Computed values

formula & case & functional & remark & core-level Se 3d binding-energy shift (relative to the perfect crystal) [eV] & initial-state part of the Se 3d shift (relative to the perfect crystal) [eV] & final-state (screening) part of the Se 3d shift (relative to the perfect crystal) [eV] \\
\hline
sphalerite ZnSe & complex of a N-for-Se substitution and an interstitial H atom, charge 0, atom: Se with 4 Zn at 2.37 to 2.49 Å, 3.5 Å from the defect & r2SCAN ΔSCF & such values missed their lab check, which had only other elements & 0.22 & 0.23 & -0.01 \\